Calculated properties

[r2SCAN] amorphous In-Ga oxide (In:Ga = 1:5), O atom (bonded to 2 Ga at 1.82 to 1.85 Å), defect-free, quenched sample 5 (remark: such values missed their lab check; a learned potential made the glass): ¹⁷O quadrupole coupling C_Q (eQV_zz/h) = 5.65 MHz, EFG asymmetry parameter η = 0.47
[r2SCAN] amorphous In-Ga-Zn-O (In:Ga:Zn = 3:2:1), Zn atom (bonded to 4 O at 1.93 to 2.02 Å) (the higher in coupling of 2 such), melt-quench model no. 7, without defects (remark: such values missed their lab check; a learned potential made the glass): ⁶⁷Zn quadrupole coupling C_Q (eQV_zz/h) = 25.1 MHz, EFG asymmetry parameter η = 0.54